Calculated properties

[DFT (PBEsol)] ScCu2 in I4/mmm (remark: without LO-TO splitting): highest phonon wavenumber at q = 0 (without LO–TO splitting) = 266 cm^-1
[DFT (PBEsol)] CdZnSeO in I2₁2₁2₁: V/N = 19 Å3/atom
[GFN1-xTB (tight binding)] WMoS4, sheet: hole effective mass (harmonic mean over directions) = 1.190 m₀
[DFT (PBE)] Ba₃CdV₂O₉ in P3̄m1: V/N = 14 Å3/atom
[DFT (PBE)] VPt₂Pd in P2₁/m: magnetic moment per atom = 0.0 μB per atom
[PBE+D3(BJ)] MgCd₂ZnSe₄ in Pm: V/N = 27 Å3/atom
[GLLB-SC] W₃S₄Se₂, two-dimensional crystal, +2.4% biaxial strain in its plane: electron band mass = 0.28 m₀
[PBE+D3(BJ)] In₂Ga₂AlSb₅ in Imm2, +3% biaxial strain in the (001) plane: mean in-plane stress σ_∥ (positive = tensile) = 1.847 GPa
[PET-MAD-S 1.6 (machine-learned potential)] AgAl4 in P-6m2, +2% biaxial strain in the (11-20) plane: strain energy per atom = 5.268 meV per atom, mean in-plane stress σ_∥ (positive = tensile) = 2.592 GPa
[rev-vdW-DF2] ordered MoS₀.₂₅Se₁.₇₅ in Pm, +1.2% uniaxial strain along [100]: V/N = 21 Å3/atom
[DFT (PBEsol)] HfSn₂SSe₅, two-dimensional crystal, +1.5% biaxial strain in its plane: mean nearest-neighbor separation = 2.651 angstrom, vertical distance between the top and bottom atoms = 3.231 angstrom, shortest center-to-vertex distance in the S coordination polyhedron = 2.511 angstrom, longest S bond length in the first coordination shell = 2.739 angstrom
[GLLB-SC] Ge3Si3N8 in Cc, -1.5% biaxial strain in the (100) plane, other dimensions held: calculated smallest direct gap = 5.608 eV